DFT results

Calculations on the reaction N-[C2H6ClSi]* + Hf(NMe2)4 → N-Hf(NMe2)3* + [C2H6ClSi]NMe2 (Hf(NMe2)4 = tetrakis(dimethylamido)hafnium) at a full inhibitor layer of dichlorodimethylsilane (bound by SiMe2Cl2 + H* → SiC2H6Cl* + HCl; 2.6 per nm²), less one molecule per cell, on amorphous Si3N4 with 4.3 NH2 and 4.3 NH per nm² (1.16 nm² cell) with rev-vdW-DF2//r2SCAN+rVV10 (remark: not checked against measurements; a higher saddle may lie on the way; an unconfirmed saddle; its edge-sharing tetrahedra may be unusually reactive; one patch of a glass that a learned potential made; the slab has a lower form) yield a transition-state energy referenced to the reactants at infinite separation of 2.25 eV and a transition-state energy relative to the adsorbed state of 3.02 eV.
Calculations on the reaction HfCp(NMe2)3 → Hf(C5H5)(NMe2)2* + NMe2* (HfCp(NMe2)3 = (cyclopentadienyl)tris(dimethylamido)hafnium) at a full inhibitor layer of butanethiol (bound by BuSH → C4H9S* + ½ H2; 5.7 per nm²) on Ru (0001), bare (supercell area of 1.57 nm²) with rev-vdW-DF2//r2SCAN+rVV10 (remark: not checked against measurements; a surface atom is drawn up, over an unknown barrier; from a constrained structure, not a true saddle; the inhibitors move aside, over an unknown barrier) yield a transition-state energy referenced to the reactants at infinite separation of 7.97 eV, a transition-state energy relative to the adsorbed state of 8.57 eV and a shift of the transition-state energy by the inhibitor, inhibited less uninhibited surface, each at its best site of 9.75 eV.
Calculations on the reaction Hf(NMe2)4 → Hf(NMe2)3* + NMe2* (Hf(NMe2)4 = tetrakis(dimethylamido)hafnium) at a full inhibitor layer of methanethiol (bound by MeSH → CH3S* + ½ H2; 8.1 per nm²) on W (110), bare (supercell area of 1.48 nm²) with optB88-vdW//r2SCAN+rVV10 (remark: not checked against measurements; from a constrained structure, not a true saddle) yield a transition-state energy referenced to the reactants at infinite separation of 4.42 eV, a transition-state energy relative to the adsorbed state of 5.36 eV and a shift of the transition-state energy by the inhibitor, inhibited less uninhibited surface, each at its best site of 7.38 eV.
Calculations on the reaction O-H* + Ru(cymene)(chd) → O-Ru(cymene)(chd·H)* (Ru(cymene)(chd) = (1,3-cyclohexadiene)(p-cymene)ruthenium) at a full inhibitor layer of (dimethylamino)trimethylsilane (bound by SiMe3(NMe2) + H* → SiC3H9* + C2H7N; 2.8 per nm²) on non-crystalline SiO$_{2}$ with 4.1 surface OH groups per square nanometer (supercell area of 1.45 nm²) with HSE06-D3(BJ)//r2SCAN+rVV10 (remark: not checked against measurements; a spectator ligand has slipped on or left its metal; one patch of a glass that a learned potential made; the slab has a lower form) yield a transition-state energy referenced to the reactants at infinite separation of 2.55 eV, a transition-state energy relative to the adsorbed state of 3.28 eV, a shift of the transition-state energy by the inhibitor, inhibited less uninhibited surface, each at its best site of 3.20 eV and an adsorbed-product state energy with respect to the isolated reactants of 1.51 eV.